formula	symmetry	system	functional	computed band gap E_g [eV]
TaNbP2	Imm2	(100) surface, 5.0 Å film	r2SCAN	0.00
LaScAl2O6	P-3m1	-	PBE	3.51